Computed values

Q: What does PBE0-D3(BJ)//ωB97X-D3(BJ) give for the gas-phase dissociative ionization e⁻ + Te(tBu)Cl → Te(tBu)⁺ + Cl + 2 e⁻ (remark: not checked against measurements)?
A: The thermochemical onset at 0 K is 10.65 eV.

Task: estimate the optB88-vdW//rev-vdW-DF2 result for an adlayer of atomic O on Rh(100) (1.16 nm² cell) (remark: the surface itself rearranges).
Answer: average formation energy per adsorbate at a coverage of 5.2 nm⁻², relative to gas-phase O₂ -2.14 eV, average formation energy per adsorbate at a coverage of 7.7 nm⁻², relative to gas-phase O₂ -2.07 eV and average formation energy per adsorbate at a coverage of 10.3 nm⁻², relative to gas-phase O₂ -1.87 eV